formula  space group  theory  remark  energy per atom referenced to the P4/mmm structure [meV atom⁻¹]
MgZnO2  P3m1  rSCAN  doubtful: it includes the strain energy of another functional's geometry  10.95
TiSnPb<sub>2</sub>O<sub>6</sub>  R3m, no. 160  PBEsol+U  doubtful: it includes the strain energy of another functional's geometry  -13.57
ordered Cd<sub>0.5</sub>Zn<sub>0.5</sub>O  P3m1, no. 156  WC  doubtful: it includes the strain energy of another functional's geometry  -84.58
ordered Mg<sub>0.75</sub>Zn<sub>0.25</sub>O  Pm-3m, no. 221  rigid-ion Morse (force field)  -  0.59